First-principles data

CoNiCuSn (P21/m)
functional: GGA-PBE
unit cell dimension a: 4.714 angstrom
lattice constant b: 4.276 angstrom
unit-cell parameter c: 5.350 angstrom
theoretical density: 9.239 g/cm3
nearest-neighbor distance averaged over all atoms: 2.570 angstrom
angle β between the conventional lattice vectors a and c: 91.25 deg